According to r2SCAN+rVV10, the reaction Ru(EtCp)2 → C14H17Ru* + H* (by C-H scission, and then H2O leaves to the gas; Ru(EtCp)2 = bis(ethylcyclopentadienyl)ruthenium) at a full inhibitor layer of acetylacetone (enol) (bound by Hacac + OH* → C5H7O2* + H2O; 2.8 per nm²), less one molecule per cell, on Cu2O(100) with 5.6 bridging OH per nm² (a model of copper's native oxide) (1.43 nm² cell) has a H–O distance between the reacting atoms in the transition state of 1.33 Å, a C–Cu distance between the reacting atoms in the transition state of 1.94 Å, a C–H distance between the reacting atoms in the transition state of 1.35 Å and an O–Cu distance between the reacting atoms in the transition state of 2.65 Å.
According to r2SCAN+rVV10, the reaction [C3H6Cl2Si]H* + RuO4 → [C3H6Cl2Si]ORuO2(OH)* at a full inhibitor layer of trichloro(propyl)silane (bound by Si(nPr)Cl3 + H* → SiC3H7Cl2* + HCl; 2.6 per nm²) on a-Si3N4 surface bearing 4.3 NH2 groups and 4.3 NH groups per nm² (1.16 nm² surface unit cell) (remark: one patch of a glass that a learned potential made; the slab has a lower form) has a H–O distance between the reacting atoms in the transition state of 1.10 Å, a C–O distance between the reacting atoms in the transition state of 2.50 Å and a C–H distance between the reacting atoms in the transition state of 1.50 Å.